Simulation summary

1. Ta solute at the Σ13 (431)/[-111] symmetrical tilt grain boundary of fcc Cu, solute at the most compressed Cu site of the GB, 1 atom per 0.98 nm²: DFT (r2SCAN) (remark: this method missed its lab check) segregation energy ΔE_seg from a bulk Cu substitutional site (negative if bound) -0.06 eV
2. H_i in a-In-Sc-O (In:Sc = 5:1), averaged across sites: HSE06 (relaxed in HSE06) + transition-state theory with r²SCAN prefactors (remark: a learned potential made the glass; not checked against measurements) log10 proton hopping rate [s⁻¹], lowest-Ea jump to a neighboring O, charge +1, 100 °C 5.5, log10 proton hopping rate [s⁻¹], lowest-Ea jump to a neighboring O, charge +1, 250 °C 7.6, log10 proton hopping rate [s⁻¹], lowest-Ea jump to a neighboring O, charge +1, 400 °C 8.8
3. corundum (Al2O3), substitutional Mo on the Al site, charge +2, spin 1/2, about C1 symmetry, nucleus: Al with 6 O at 1.84 to 1.96 Å, 3.32 Å from the atom with the most spin: PBEsol on HSE06 geometries ²⁷Al nuclear quadrupole coupling constant (NQCC) -1.62 MHz, integrated spin magnetization in the atom's Voronoi volume 0.006 electrons
4. (101) surface of α-cristobalite SiO2 with 4.9 Q³ silanols/nm², band of the O-H stretch of weakly hydrogen-bonded OH bonded to Mo and Si (one mode per cell) at the reacting site after the step O-MoOCl3* + H → O-MoOCl2* + HCl (earlier: MoOCl4 binds at O-H and loses Cl as HCl), 1.6 nm² per periodic cell: r²SCAN+rVV10 (remark: such values missed their lab check in r2SCAN+rVV10; the product may have lower forms; rough for a hydrogen-bonded group) anharmonic frequency (Morse estimate) 3390 1/cm
5. amorphous In2O3, In atom (bonded to 5 O; to 6 O without the defect; 2.95 Å from the defect) at interstitial H (charge -1; as a hydroxyl; nearest metals In at 2.5 Å, In at 2.6 Å, In at 2.7 Å, In at 2.9 Å and In at 3.0 Å): HSE06 on r²SCAN geometries (remark: such values missed their lab check, which had only other elements; a learned potential made the glass; it may ionize in a larger cell; metals trap two of the electrons, and in HSE06 such forms are almost never as stable as charge +1) QCC C_Q for In-115 130 MHz
6. solution-phase reaction HF + Al(OH)2(NHAlCl2(H2O))(H2O) → Al(OH)2(NH2)(H2O) + AlFCl2(H2O) (H2O solvent), 1 M in pure H2O, no dissociation, no explicit solvent waters: r²SCAN-D4/SMD//B3LYP-D4 (remark: checked against only a few measurements; the continuum hydrates HF too weakly) reaction Gibbs energy ΔrG at 25 °C -78.7 kJ/mol
7. w-AlN, substitutional Ge on the Al site adjacent to substitutional O on the N site, charge -2, atom: Al with 1 O at 1.78 Å and 3 N at 1.88 Å, 1.8 Å from the defect: DFT (r2SCAN) QTAIM atomic charge of Al in the ground state 2.43 e, Al Bader charge variation ΔQ with respect to the perfect lattice 0.02 e
8. gas-phase dissociative ionization e⁻ + PMe2(OiPr) → PMe2⁺ + OiPr + 2 e⁻: CCSD(T)//ωB97X-D3(BJ) (remark: not checked against measurements) thermodynamic threshold (T = 0 K) 11.69 eV
9. m-HfO2(-111) surface with mixed hydroxylation, 2.3 bridging and 2.3 terminal OH per nm², reaction O-H* + O-Ti(OiPr)3* → (O)2Ti(OiPr)2* + iPrOH (later ligand exchange; following O-H* + Ti(OiPr)4 → O-Ti(OiPr)3* + iPrOH; the grafted Ti is bonded to two O of the surface), in-plane supercell area 1.31 nm²: transition-state theory on HSE06-D3(BJ)//r²SCAN+rVV10 (remark: r2SCAN+rVV10 missed its lab check on barriers; a higher saddle may lie on the way; a lower path may exist; the products lie above the transition state) log10 of the rate constant in s⁻¹ at 100 °C -5.9, log10 of the rate constant in s⁻¹ at 200 °C -2.0, log10 of the rate constant in s⁻¹ at 300 °C 0.5, log10 of the rate constant in s⁻¹ at 400 °C 2.3
10. polar Pca2₁ ZrO2 with cation-site fractions of 6.25% Ge and 6.25% Ti, zero stress, single Zr28Ge2Ti2O64 SQS, single domain, axis 1 ∥ long axis, axis 3 ∥ P (fluorite reference): hybrid DFT (HSE06) (remark: not checked against measurements; the polar phase is strongly distorted) stiffness matrix element C11 209 GPa, stiffness matrix element C22 384 GPa, stiffness matrix element C33 362 GPa, stiffness matrix element C23 140 GPa, stiffness matrix element C13 47 GPa, stiffness matrix element C12 110 GPa
11. amorphous InZnO_x (In/Zn = 1/1), O atom (bonded to 3 In; to 3 In and 1 Zn without the defect; 2.98 Å from the defect) at an O vacancy with one H 2.2 Å away (charge -1; as H on metal; the missing O was bonded to 2 In and 1 Zn; the metals nearest to the vacant site are In at 1.6 Å, In at 1.8 Å, Zn at 2.3 Å, In at 3.2 Å and In at 3.3 Å): LAK on r²SCAN geometries (remark: such values missed their lab check; a learned potential made the glass; the structure isn't a minimum in HSE06; it may ionize in a larger cell; metals trap two of the electrons, and in HSE06 such forms are almost never as stable as charge +1) ¹⁷O quadrupolar coupling constant C_Q 4.29 MHz
12. a free-standing (101) film of 8 cation layers cut from polar orthorhombic (Pca21) ZrO2, polar axis c, at +3% biaxial strain, with 1 × (OH⁻ added on the positive face and H⁺ added on the negative face) per 39 Å² cell: HSE06 on r²SCAN+rVV10 geometries (remark: not checked against measurements; the bare film is only metastable; sensitive to the arrangement of H) ionization energy shift with respect to the bare film (referenced to the bulk band edge, average of both faces) 0.40 eV
13. amorphous InGaZnO4, Zn atom (neighbours O at 1.98, 2.04, 2.11 and 2.14 Å; H at 1.69 Å; nearest metal In at 2.89 Å; 1.69 Å from the defect) at an O vacancy holding one H (charge -1; as H on metal; the missing O was bonded to 3 In and 1 Zn; nearest metals In at 2.1 Å, In at 2.1 Å, In at 2.4 Å, Zn at 2.4 Å and Zn at 3.0 Å): HSE06 on r²SCAN geometries (remark: such values missed their lab check; a learned potential made the glass; it may ionize in a larger cell; metals trap two of the electrons, and in HSE06 such forms are almost never as stable as charge +1) zinc-67 quadrupolar coupling C_Q 13.3 MHz, ηQ 0.83
14. cubic W (Im-3m), Cl randomly substituted for W, N_defects/N_sites = 3.0/100: r²SCAN on PBEsol geometries N(EF) 0.39 states/(eV atom)
15. the reaction Si3H8* → SiH3SiH2SiH2* + H* on Si-terminated Mo3Si(110) precovered with 7.4 Br per nm², 1.35 nm² cell: harmonic transition-state theory on r²SCAN+rVV10//rev-vdW-DF2 (remark: the same calculation in rev-vdW-DF2 missed its lab check on clean surfaces' barriers; the layer rearranges into a higher form than its reference, and a lower one may exist; only an estimate, as no saddle converged) log10 of the reverse rate constant in s⁻¹ at 300 °C, per site at unit coverages 5.2, log10 of the reactive uptake coefficient at 300 °C, excluding site blocking by the layer -11.7
16. cyclo[CH2CH2CHCHCHCHCHCH] adsorbed on Al/Cu-terminated η2-CuAl(001) (axes b < c < a): optB88-vdW//rev-vdW-DF2 (remark: the same calculation in rev-vdW-DF2 missed its lab check on binding energies) harmonic ΔG_ads at 200 °C, 10 Pa -1.38 eV, harmonic ΔG_ads at 300 °C, 10 Pa -1.09 eV, harmonic ΔG_ads at 400 °C, 10 Pa -0.80 eV
17. oxygen vacancy near the interface between amorphous Al2O3 and SnO(001), site in the amorphous Al2O3 film, 3.8 Å off interface 2, CN = 3 (Al): HSE06+D3(BJ) (remark: one site in one model) net spin magnetic moment in charge state +1 1 Bohr magnetons, shortest Al-Al distance across the vacancy in charge state +1 2.71 Å, maximum Hirshfeld spin moment on a single atom (Al), charge state +1 0.46 Bohr magnetons
18. InGaZnO4 (R3m) with P on 11.1% of the Ga sites (1.4×10²¹ cm⁻³), crystal with Ga and Zn in separate layers, periodic array of neutral dopants, at the undoped r2SCAN lattice, site symmetry m, no spin-orbit coupling: HSE06 on r²SCAN geometries (remark: this method missed its lab check; another form is close in energy, and other methods may prefer it) calculated doped-minus-undoped band gap difference using the host-like band edges -0.304 eV
19. bare Pd(111), Ru atom (bonded to 7 C, and to 3 Pd of the surface) of intact adsorbed Ru(EtCp)2, coverage 0.95 per nm²: r²SCAN ΔSCF on r²SCAN+rVV10 geometries (remark: not checked against measurements; partly dissociated, with a bond stretched by over 18%; less sure for a transition metal in a compound) core-level Ru 3d5/2 binding-energy shift (relative to Ru bonded to 10 C in gaseous Ru(EtCp)2, after adding the adsorbate-free surface's work function) -0.40 eV, initial-state part of the Ru 3d5/2 shift (relative to Ru bonded to 10 C in gaseous Ru(EtCp)2, after adding the adsorbate-free surface's work function) 2.47 eV, final-state (screening) part of the Ru 3d5/2 shift (relative to Ru bonded to 10 C in gaseous Ru(EtCp)2, after adding the adsorbate-free surface's work function) -2.87 eV
20. clean (2×2) adatom-reconstructed Si(111) surface, with rest atoms, after uptake of 7.8 I atoms/nm², 1.53 nm² slab cell: r²SCAN+rVV10 (remark: a rebuilt layer, which a real surface needn't reach; from a provisional projection) mean I-Si ICOHP for added I bonded to 1 Si -5.29 eV, mean ICOBI per I–Si bond, added I with 1 Si neighbors 0.94
21. [MgBr(H2O)5]+ (solvent: water), six-coordinate octahedral, total spin 0: ωB97M-V/SMD//B3LYP-D4 with no outer waters energy of the highest occupied molecular orbital -9.275 eV, ε_LUMO (orbital may be diffuse) 0.391 eV, implicit solvation energy -359.8 kJ/mol, molecular dipole moment referenced to the center of mass 15.73 D
22. reaction Al(Me-amd)(CH3)2* → Al(CH3)2* + Me-amd* on Al/Cu-terminated θ-CuAl2(101), Me-amd: N,N'-dimethylacetamidinate: RPBE//rev-vdW-DF2 (remark: the reactant is unbound in this method, so this means little) activation energy from the adsorbed reactant 0.17 eV
23. a-Si:H (10% H, H12Si108 cell), reaction Si-Si + CH3OH → Si-OCH3 + H-Si of one molecule with one Si-Si bond, lowest identified by screening such bonds: PBE0-D3(BJ) on r²SCAN+rVV10 geometries (remark: barely checked against measurements; a learned potential made the glass; some cells of the glass have a lower form; probably about 0.2 eV too low, to judge by coupled cluster on molecules) relative TS energy ΔETS (w.r.t. the gas-phase reactant and guest-free glass) 0.45 eV
24. p(2×2) asymmetric-dimer phase of clean Si0.5Ge0.5(100), As atom (bonded to 3 H, and to Si of the surface) of intact adsorbed AsH3, θ = 0.82 nm⁻²: r²SCAN+rVV10 (remark: one random arrangement of the alloy; at best metastable, as a reacted form is lower) length of the shortest arsenic–hydrogen bond 1.50 Å, largest bond length d(As–H) 1.51 Å, arsenic–silicon bond distance to the surface 2.42 Å, height above the topmost non-hydrogen atom of the adsorbate-free surface 1.4 Å